Q: What does rVV10 give for Pt3TeSe5 (R3)?
A: The formation energy per atom is -0.3 eV per atom.